According to r²SCAN on HSE06 geometries, a N self-interstitial paired with B on the Al site in wurtzite AlN (charge +2, spin 1/2, about Cs symmetry, nucleus: Al with 4 N at 1.85 to 1.90 Å, 2.6 Å from the atom with the most spin) (remark: the isotropic part lacks core polarization) has a ²⁷Al Fermi contact coupling A_iso of -3.75 MHz and an axial part b of the aluminum-27 hyperfine interaction (A∥ = A_iso + 2b) of 0.58 MHz.